According to rev-vdW-DF2, SiBr3I adsorbed on Si-terminated C54-TiSi2(111) has a minimum adsorbate–surface I–Ti distance of 3.15 Å, a longest intra-adsorbate Br-Si bond length of 2.23 Å and a Si–I bond length in the adsorbate of 2.54 Å.